| Crystal | System | Functional | Remark | Result |
|---|---|---|---|---|
| InGaZnO4 (R3m) with Nb on 25% of the Ga sites (3.1×10²¹ cm⁻³) | crystal with Ga and Zn in separate layers, periodic array of neutral dopants, at the undoped r2SCAN lattice, a competing form, site symmetry m | DFT (r2SCAN) | not checked against measurements | energy relative to the preferred form with site symmetry m 0.04 eV; mean bond distance between the niobium atom and its first neighbours 1.990 angstrom; min. NN distance of Nb 1.917 angstrom; length of the longest bond between niobium and its nearest neighbours 2.078 angstrom; distance of Nb from the ideal lattice position 0.12 angstrom; magnetic moment per dopant atom 1.13 μ_B |
| bromine-doped SnO2 (space group P42/mnm) with 3.12% of the oxygen substituted (1.7×10²¹ dopant atoms/cm³) | periodic array of neutral dopants, at the undoped r2SCAN lattice, a competing form, site symmetry mm2 | DFT (r2SCAN) | not checked against measurements | energy relative to the preferred form with site symmetry m 0.04 eV; mean bond distance between the bromine atom and its first neighbours 2.449 angstrom; min. NN distance of Br 2.415 angstrom; length of the longest bond between bromine and its nearest neighbours 2.466 angstrom; distance of Br from the ideal lattice position 0.07 angstrom |
| In-doped β-Ga2O3 (C2/m, 4.17% of Ga sites substituted, 1.6×10²¹ cm⁻³) | periodic array of neutral dopants, site beside 6 O, at the undoped r2SCAN lattice, a competing form, moved to the site beside 4 O, site symmetry m | DFT (r2SCAN) | not checked against measurements | energy relative to the preferred form with site symmetry m 0.65 eV; mean bond distance between the indium atom and its first neighbours 2.002 angstrom; min. NN distance of In 1.983 angstrom; length of the longest bond between indium and its nearest neighbours 2.014 angstrom; distance of In from the ideal lattice position 0.05 angstrom |